Computed values

[MACE-MPA-0 (machine-learned potential)] ScHfZr2Ti4 in No. 38: shear modulus (Hill average) = 37.95 GPa, Young's modulus (Hill average) = 101.7 GPa, highest zone-centre vibration of the computed cell = 193.8 cm⁻¹, energy of mixing from ScHfZr6 and ScHfTi6 in the Amm2 structure = 19.29 meV/atom, Poisson's ratio (Hill average) = 0.340, longitudinal speed of sound in a polycrystal = 5.032 km/s
[r²SCAN] YRhAu2 in No. 119, (100) slab, thickness t = 10.4 Å: work function = 3.81 eV
[r²SCAN] Pb5SnSSe5 in No. 1, lead-site bismuth (site 4 of 5), substituted fraction x = 1/15: lattice constant a = 4.322 Å, lattice constant b = 8.677 Å, lattice constant c = 9.675 Å, mean distance from the doped site to its 6 nearest neighbours = 3.008 Å, change in volume per atom = -0.755 %
[r²SCAN] BaMn3As3 in No. 176 (remark: doubtful: it relaxed to a cell whose proportions differ from the given one's by over 8%): formation energy = -0.70 eV/atom
[vdW-DF-C09] Cu5In in Cmmm, (100) surface, 7.6 Å film (remark: doubtful): density of states within about 0.2 eV of the Fermi level = 0.341 states/eV per atom
[PET-MAD-S 1.6 (machine-learned potential)] Ca4Ag16BiSb3 in No. 215: volume = 20.9 Å³/atom
[HSE] alpha-BiSeO3Cl, neutral interstitial oxygen, 24-atom supercell, referenced to the pure elements: formation energy = 0.82 eV
[HSE12] CdO (cadmium oxide) in No. 194: computed smallest direct gap = 1.781 eV; vs measured: CdO (rocksalt, Fm-3m): smallest direct gap = 2.3 eV (optical band gap)
[GGA-PBEsol] MoIr2Al in No. 123, (110) slab, thickness t = 4.0 Å: work function = 4.92 eV
[HSE] MgTiCu4In2 in No. 123, neutral missing indium atom (site 1 of 2), 32-atom supercell, referenced to the pure elements (remark: doubtful: it includes the strain energy of another functional's geometry): formation energy = 1.94 eV
[r²SCAN] Mg7InSn2 in No. 139: density of states within about 0.2 eV of the Fermi level = 0.194 states/eV per atom
[HSE] Ga2Te3 in Cm: computed widest gap near the Fermi level = 0.936 eV, computed gap between filled and empty levels = 0.936 eV; vs measured: Ga2Te3 (F-43m): band gap = 1.3 eV
[vdW-DF3-opt2] Sn3Ge7Si2 in No. 5, neutral missing tin atom (next to 2 Ge and 2 Sn), 36-atom supercell, referenced to the pure elements (remark: doubtful: it includes the strain energy of another functional's geometry): formation energy = 0.97 eV
[PET-OMAD-S (machine-learned potential)] CaY2Se4 in Imma (remark: without LO-TO splitting): highest zone-center phonon frequency = 230 cm-1
[r²SCAN] MnSbS2Cl in No. 62, sulfur-site phosphorus (5-fold site), substituted fraction x = 1/16 (remark: not the ground state): lattice constant a = 9.497 Å, lattice constant b = 3.808 Å, lattice constant c = 12.35 Å, mean distance from the doped site to its 5 nearest neighbours = 2.698 Å, change in volume per atom = -0.778 %
[r2SCAN+rVV10] Ti2CrIr in No. 225, (110) slab, thickness t = 4.3 Å (remark: doubtful: it includes the strain energy of another functional's geometry): surface energy = 2.38 J/m2
[GGA-PBEsol] tetragonal SrHfO3 in I4/mcm, Ru substituting for Hf, 1 in 6: computed gap between filled and empty levels = 0.000 eV
[HSE] Ta4Fe15NiRh4 in R3m: density of states within about 0.4 eV of the Fermi level = 0.549 states/eV per atom, spin polarisation near the Fermi level = -36.35 %, largest spin moment on one atom = 2.935 μB
[HSE] RuNi2Cu2 in No. 166, (0001) slab, thickness t = 10.2 Å (remark: doubtful: it includes the strain energy of another functional's geometry): surface energy = 1.23 J/m2
[HISS] La2BiTe in No. 141, neutral interstitial lanthanum, simulation box of 32 atoms: density of states within about 0.4 eV of the Fermi level = 0.449 states/eV per atom
[SCAN] BeMgGe2N4 in No. 40 (remark: doubtful: it includes the strain energy of another functional's geometry): formation energy = -0.60 eV/atom
[GGA-PBEsol] MgTiIrPt in I-4m2: elastic constant C13 = 156.2 GPa, elastic constant C33 = 281.0 GPa, elastic constant C44 = 109.2 GPa, Poisson's ratio (Hill average) = 0.297, longitudinal speed of sound in a polycrystal = 4.992 km/s, transverse speed of sound in a polycrystal = 2.681 km/s
[GGA-PBEsol] SrO3 in Aea2: volume = 14.1 Å³/atom
[GGA-PBEsol] Pt8In in No. 139, (100) slab, thickness t = 4.2 Å: surface energy = 2.40 J/m2